DFT results

formula	space group	case	functional	average electron effective mass (G0W0) [m_0]
AlInO3	No. 194	start: r²SCAN, carriers: electrons	G0W0 from r²SCAN, with spin-orbit coupling where it matters, averaged at 300 K, over all directions	0.28